DFT results

- tetragonal Hf2RuPdBi2 (I-42d, tetragonal): r2SCAN shifted to the HSE06 gap + SOC ordinary index no at 589 nm (E ⊥ c) 5.19, refractive index n in the crystallographic c direction at λ = 589 nm 5.25
- triclinic NH4CuWSe4 (P1, triclinic): r2SCAN+rVV10 shifted to the HSE06 gap refractive index (589 nm, nearly ⊥ ab plane) 3.16, 589 nm refractive index along an indicatrix axis inclined at 39° to b 3.24, RI at 589 nm (vibration direction 14° from a) 3.48
- trigonal CsYZnBr6 (P312, trigonal): r2SCAN+rVV10 shifted to the HSE06 gap ordinary index no at 589 nm (E ⊥ c) 1.81, refractive index n in the crystallographic c direction at λ = 589 nm 1.79
- tetragonal K2RhCl2F4 (I4/mmm, tetragonal): r2SCAN shifted to the HSE06 gap ordinary index no at 589 nm (E ⊥ c) 1.70, refractive index n in the crystallographic c direction at λ = 589 nm 1.89
- monoclinic ordered Cs0.5Rb0.5FeCl4 (C2/m, monoclinic): r2SCAN+U+rVV10 shifted to the HSE06 gap refractive index for 589 nm light polarised parallel to the a-axis 1.72, RI at 589 nm (along b) 1.74, refractive index n in the crystallographic c direction at λ = 589 nm 1.75
- monoclinic NaAgMnCl6 (C2, monoclinic): r2SCAN+U+rVV10 shifted to the HSE06 gap RI at 589 nm (vibration direction 22° from a) 1.64, refractive index at 28° from [001] at a wavelength of 589 nm 2.22, RI at 589 nm (along b) 2.51
- BaGe2Br6 (C2/m): r2SCAN+rVV10 shifted to the HSE06 gap RI at 589 nm (vibration direction 26° from a) 2.08, refractive index at 58° from [001] at a wavelength of 589 nm 2.18, RI at 589 nm (along b) 3.10
- orthorhombic Ca2CdO3 (Immm, orthorhombic): r2SCAN shifted to the HSE06 gap refractive index for 589 nm light polarised parallel to the a-axis 2.00, RI at 589 nm (along b) 2.01, refractive index n in the crystallographic c direction at λ = 589 nm 1.99
- orthorhombic CsCmNb2O7 (Pmc2_1, orthorhombic): r2SCAN shifted to the HSE06 gap refractive index for 589 nm light polarised parallel to the a-axis 2.11, RI at 589 nm (along b) 2.08, refractive index n in the crystallographic c direction at λ = 589 nm 2.06
- monoclinic C6H10CoO6 (C2/c, monoclinic): r2SCAN+U+rVV10 shifted to the HSE06 gap refractive index n in the crystallographic c direction at λ = 589 nm 1.63, RI at 589 nm (along b) 1.66, refractive index along a* (λ = 589 nm) 1.84
- tetragonal RbNa2CuO2 (I4mm, tetragonal): r2SCAN shifted to the HSE06 gap ordinary index no at 589 nm (E ⊥ c) 1.79, refractive index n in the crystallographic c direction at λ = 589 nm 1.83
- orthorhombic SrZn2O3 (Immm, orthorhombic): r2SCAN shifted to the HSE06 gap refractive index for 589 nm light polarised parallel to the a-axis 1.97, RI at 589 nm (along b) 1.99, refractive index n in the crystallographic c direction at λ = 589 nm 2.01
- monoclinic BaZr2O5 (C2/m, monoclinic): r2SCAN shifted to the HSE06 gap RI at 589 nm (almost normal to the bc plane) 2.00, RI at 589 nm (along b) 2.01, refractive index at 6° from [001] at a wavelength of 589 nm 2.01
- triclinic tellurium dibromide (TeBr2) (P1, triclinic): r2SCAN shifted to the HSE06 gap + SOC RI at 589 nm (vibration direction 18° from a) 3.29, refractive index at 24° from [001] at a wavelength of 589 nm 3.30, refractive index at 589 nm nearly normal to the ac plane 3.61
- Rb3CaF6 (P-1): r2SCAN shifted to the HSE06 gap 589 nm refractive index along an indicatrix axis inclined at 37° to b 1.41, RI at 589 nm (vibration direction 51° from a) 1.42, RI at 589 nm (vibration direction 39° from a) 1.97
- C8H7KS2 (P21/c): r2SCAN+rVV10 shifted to the HSE06 gap refractive index at 38° from [001] at a wavelength of 589 nm 1.83, RI at 589 nm (along b) 2.00, RI at 589 nm (vibration direction 45° from a) 2.16